r²SCAN run on ordered Hf0.5Ti0.5Nb0.5Ta0.5C2 (P-1) finished: avg. distance from Ta to its 6 NNs = 2.220 angstrom
r2SCAN+D3(BJ) run on Hf3Ta2S6Se4 (Cm) finished: avg. distance from Ta to its 6 NNs = 2.540 angstrom
r²SCAN run on ordered Ta0.25Nb0.75NO (Cm) finished: avg. distance from Ta to its 6 NNs = 2.071 angstrom, avg. distance from Nb to its 6 NNs = 2.058 angstrom
r²SCAN run on TaNb2Mo5C8 (Pm) finished: avg. distance from Ta to its 6 NNs = 2.242 angstrom, avg. distance from Mo to its 6 NNs = 2.212 angstrom